First-principles data

crystal & case & method & remark & result \\
\hline
Mo((CH3)3CN)(N(CH3)2) adsorbed on Mo(321) & - & optB88-vdW//rev-vdW-DF2 & the same calculation in rev-vdW-DF2 missed its lab check; a ligand is bound by another atom than usual & E$_{form}$ using solid Mo and CH$_4$, NH$_3$ and H$_2$ gases as references 1.52 eV \\
cyclo[C(CC)CCCHCHCH] adsorbed on Ru(10-15) & - & optB88-vdW//rev-vdW-DF2 & the same calculation in rev-vdW-DF2 missed its lab check & energy of formation from CH$_4$(g) and H$_2$(g) 7.98 eV \\
F on O's site in amorphous InGaZnO4 of low density (5.24 g/cm³) & at an O site originally bonded to Ga at 1.83 Å, Zn at 1.98 Å, In at 2.05 Å, Fermi level at the conduction band minimum, against ½F2 and ½O2 & HSE06 (relaxed in HSE06) & a learned potential made the glass; not checked against measurements; one site in one model & energy of formation for charge state +1 -0.68 eV \\